When vacancy-ordered double perovskite cesium titanium(IV) chloride is calculated with HSE06, the calculated smallest direct band-gap energy E_g,dir is 3.59 eV.

We ran r2SCAN on monoclinic Mo1 Nb8 Ti2 [No. 12] and found that its calculated density is 8.03 g/cm3, its signed distance to the hull of all other phases (positive above) is 21 meV atom⁻¹, its cohesive energy of the solid is 6.05 eV atom⁻¹ and its density of states at the Fermi energy is 1.23 per eV per atom.

When tetragonal Be1 Hg1 Se2 [No. 122] is calculated with r2SCAN, the lattice thermal conductivity κ_a at room temperature from r2SCAN BTE calculations is 1.52 W m-1 K-1, the phonon thermal conductivity along b at room temperature from r²SCAN Boltzmann transport calculations is 1.52 W m-1 K-1, the r2SCAN BTE lattice thermal conductivity along c at room temperature is 1.39 W m-1 K-1, the phonon mean free path at 50% cumulative lattice thermal conductivity at room temperature (BTE, r2SCAN) is 57.9 nm, the average LTC at room temperature excluding isotope scattering, from r2SCAN Boltzmann transport calculations is 1.48 W m-1 K-1 and the Γ_4ph/Γ_total of heat-carrying phonons at room temperature (r2SCAN, BTE) is 25.9 %.

When CrB-type PrNi is calculated with r2SCAN, the elastic shear modulus is 16 GPa and the elastic modulus is 44 GPa.

We ran r2SCAN on triclinic Ag2 S3 Sn1 Te1 Zn1 [No. 1] (temperature: 300) and found that its lattice contribution to the thermal conductivity at room temperature, maximized over direction (Boltzmann equation, r2SCAN functional) is 0.72 W m-1 K-1, its average LTC at room temperature excluding isotope scattering, from r2SCAN Boltzmann transport calculations is 0.64 W m-1 K-1, its 4ph share of heat-carrying phonon scattering at room temperature in r2SCAN is 28.5 %, its phonon mean free path at 50% cumulative lattice thermal conductivity at room temperature (BTE, r2SCAN) is 10.6 nm, its lattice thermal conductivity κ_a at room temperature from r2SCAN BTE calculations is 0.60 W m-1 K-1 and its phonon thermal conductivity along b at room temperature from r²SCAN Boltzmann transport calculations is 0.70 W m-1 K-1.

We ran r2SCAN+rVV10 on monoclinic As4 Cd1 In4 Se1 [No. 8] and found that its heat of formation is -0.42 eV atom⁻¹.

We ran HSE06+D3 on monoclinic Ge1 Se1 Te1 [No. 11] and found that its cell volume per atom is 25.0 A^3/atom.

When orthorhombic La3 N1 Si1 [No. 62] is calculated with r2SCAN+rVV10, the elastic shear modulus is 21 GPa and the elastic modulus is 58 GPa.